Task: estimate the SOGGA result for Ca4CuAg3Te4F4 [I-42m] (remark: doubtful: it includes the strain energy of another functional's geometry).
Answer: energy relative to the composition-weighted average of CaCuTeF and CaAgTeF in their P4/nmm forms 10.22 meV per atom